Calculated properties

According to LDA+SOC, WCoPt (Imm2) has a theoretical bandgap energy of 0.00 eV. According to DFT-HSE06, a BaCoF6(11-20) slab (R-3m, rhombohedral) (thickness t = 3.6 Å) has a CBM depth below vacuum of 6.94 eV.